lanthanum antimonide LaSb [P6_3/mmc] / vdW-DF (remark: doubtful: it includes the strain energy of another functional's geometry) / relative energy vs. the Pm-3m polymorph -83.44 meV atom⁻¹
Si [Cmcm] / r2SCAN+rVV10 / relative energy vs. the Pm-3m polymorph -0.59 meV atom⁻¹
cubic perovskite CsMgF3, initial space group P4/mbm / r2SCAN / relative energy vs. the Pm-3m polymorph 0.00 meV atom⁻¹
uranium arsenide UAs [Fm-3m] / PBEsol / relative energy vs. the Pm-3m polymorph -104.7 meV atom⁻¹ / Poisson's ratio νH in the Hill approximation 0.334